DFT results

1. TlCdZrF₇ in Cmcm, neutral Tl vacancy (VTl), 40-atom cell, from the pure elements: r²SCAN energy of formation 3.78 eV
2. L21 TiCo₂Al, Pt at the Ti position (PtTi), 1 in 8: PET-OMat-S (machine-learned potential) ΔE_sub 1.38 eV